SnPS3 (No. 148) / TASK / calculated band-gap energy: 2.2 eV